Simulation summary

compound; space group; system; method; remark; result; experimental value
SbBiSeTe2; -; 2D slab, 2L, parallel, top-layer Te over bottom-layer Se; r²SCAN+rVV10; doubtful; ionization energy 5.10 eV; -
PtNiCo2Ge2Si2; No. 25; (1+1) SL; PBEsol; -; mean distance from Pt to its 6 nearest neighbours 2.493 Å; -
Ta3Ti3BSi2; P-62m; 1 + 1 superlattice; LDA; -; computed band gap 0.00 eV; -
WSTe; -; 2D slab, 2L, parallel, top-layer S over bottom-layer W; LDA; doubtful: the gap is so narrow that the bands may be crossed or inverted; computed band gap 0.11 eV; -
CuLiClBr; No. 6; (2+2) SL; PBEsol; -; formation energy -1.06 eV per atom; -
gallium(II) sulfide; -; 2D slab; PBE+D3; -; computed smallest direct gap 2.609 eV; -
VTaHf2Li4; No. 25; (1+1) SL; PBE; -; volume 18.5 Å³ per atom; -
MnFeCo2Pt2Ni2; Pmmm; 1 + 1 superlattice; r2SCAN; -; "density of states within about 0.4 eV of the Fermi level 0.656 states/eV per atom; spin polarisation near the Fermi level -47.75 %; largest spin moment on one atom 3.736 μB"; -
PtPdCoFeB4; No. 6; (1+1) SL; LDA; -; "mean distance from Pt to its 4 nearest neighbours 2.215 Å; mean distance from Pd to its 4 nearest neighbours 2.217 Å"; -
PtSeTe; -; 2D slab; LDA; -; formation energy -0.23 eV per atom; -
VTiCN; No. 123; -; SCAN; doubtful: it includes the strain energy of another functional's geometry; formation energy -1.15 eV per atom; -
SnHfCl8; No. 3; (1+1) SL; PET-OMAD-S+D3(BJ) (machine-learned potential); -; volume 25.4 Å³ per atom; -
tin disulfide; -; 2D slab, 2L, parallel orientation, S eclipsing S; r2SCAN; -; computed band gap 1.80 eV; -
ordered Zn0.5Hg0.5S0.5Te0.5; No. 156; -; HSE06; -; computed band gap 0.64 eV; -
ordered LaBr1.5Cl1.5; No. 147; (2+2) SL; PBEsol; doubtful; electron effective mass 7.38 electron masses; -
TaSe2; -; sheet, two layers, parallel, Se over a hollow; PBE+D3(BJ); -; "density of states within about 0.2 eV of the Fermi level 0.787 states/eV per atom; binding energy of the two layers 0.555 J/m²"; -
Zn4S2TeSe; P-4m2; 1 + 1 superlattice; PBE; doubtful; hole mass (harmonic mean over directions) 0.478 m_e; -
ordered In0.5Ga0.5P0.5Sb0.25As0.25; No. 156; (1+1) SL; PBE; -; volume 26.9 Å³ per atom; -
MoTaN2; No. 187; -; r2SCAN; -; volume 10.5 Å³ per atom; -
ordered Ba0.5Sr0.5Cd2As2; No. 164; (1+1) SL; r2SCAN; -; hole mass (harmonic mean over directions) 0.131 m_e; -
Mg2AuNi; No. 123; -; MACE-MPA-0 (machine-learned potential); -; "elastic constant C44 60.36 GPa; highest zone-centre vibration of the computed cell 282.1 cm⁻¹"; -
Pt2PdFe; No. 123; -; LDA; doubtful: it includes the strain energy of another functional's geometry; formation energy -0.10 eV per atom; -
Mg2PbHgSe4; No. 156; (3+3) SL; r2SCAN; -; volume 30.0 Å³ per atom; -
zinc-blende aluminum phosphide; -; -; PBE; -; bulk modulus 83 GPa; bulk modulus = 95 GPa
BiAl2Ti4Sb; No. 47; (1+1) SL; LDA; -; formation energy -0.22 eV per atom; -
Li2TaNbO6; R3; -; PBE; -; hole mass (harmonic mean over directions) 1.956 m_e; -
lead bromide; -; 2D slab, 2L, parallel, top-layer Br over bottom-layer Pb; PBEsol; -; electron affinity 4.33 eV; -
AlGaNAs; No. 156; -; PBEsol; -; volume 16.5 Å³ per atom; -
gallium selenide; -; 2D slab, 2L, parallel, top-layer Se over bottom-layer Ga; LDA; -; electron affinity 4.18 eV; -
MgCu2-type Pt2Sr; -; -; PBEsol; doubtful; density of states within about 0.4 eV of the Fermi level 0.559 states/eV per atom; -
BiLa2; No. 139; -; PET-OMAD-S (machine-learned potential); -; formation energy -0.72 eV per atom; -
B1 lithium bromide; -; -; HSEsol; -; computed band gap 5.98 eV; band gap = 7.6 eV (rock salt, mostly low-temperature values)